| Crystal | Space group | Functional | Result |
|---|---|---|---|
| ordered Na$_{0.5}$Li$_{0.5}$N | #194 | r2SCAN | theoretical VBM–CBM gap 0.00 eV |
| Ba2SrCl6 | P-62m | r2SCAN+rVV10 | density 3.88 g cm⁻³; cohesion energy 4.59 eV atom⁻¹ |
| NaPd$_3$O$_6$ | #12 | r2SCAN | formation energy per atom -0.69 eV atom⁻¹ |
| KTcF$_6$ | #166 | r2SCAN | formation energy per atom -2.59 eV atom⁻¹ |